Calculated properties

Within DFT (r2SCAN), CaZrO3 (space group Pbam) is found to have an average electron effective mass of 0.76 m0.
Within DFT (r2SCAN), calcium peroxide (CaO2) (space group I4/mmm) is found to have an average electron effective mass of 1.40 m0.
Within DFT (r2SCAN), Na2HAt (space group P4/nmm) is found to have an average electron effective mass of 0.49 m0.
magnesium telluride (MgTe) (space group F-43m) was studied in r2SCAN+rVV10, where its average electron effective mass equals 0.29 m0.
C11H8N2 (space group P-1) was studied in r2SCAN+rVV10, where its average electron effective mass equals 4.10 m0.
manganese bismuth telluride (Bi2MnTe4) (space group R-3m) was studied in hybrid DFT (HSE06), where its average electron effective mass equals 0.34 m0.
AgNi2F6 (space group P-1) was studied in r2SCAN+U, where its average electron effective mass equals 3.90 m0.
Na5H7Se4O18 (space group P-1) was studied in DFT (r2SCAN), where its average electron effective mass equals 0.61 m0.
C11H16ClN3O6S2 (space group P-1) was studied in r2SCAN+rVV10, where its average electron effective mass equals 35.00 m0.
Within DFT (r2SCAN), BeThN2 (space group Cmcm) is found to have an average electron effective mass of 0.47 m0.
Within r2SCAN+rVV10, Ba5Se4S (space group Immm) is found to have an average electron effective mass of 0.44 m0.
K2PdTeSe (space group Imm2) was studied in r2SCAN+rVV10, where its average electron effective mass equals 0.50 m0.
C6H10N4O4 (space group P-1) was studied in r2SCAN+rVV10, where its average electron effective mass equals 4.30 m0.
Within r2SCAN+rVV10, α-Bi5O7I is found to have an average electron effective mass of 1.00 m0.
Within DFT (r2SCAN), Zr2ON2 (space group P1) is found to have an average electron effective mass of 0.73 m0.
Within DFT (r2SCAN), K2CaNb2O7 (space group I4/mmm) is found to have an average electron effective mass of 0.48 m0.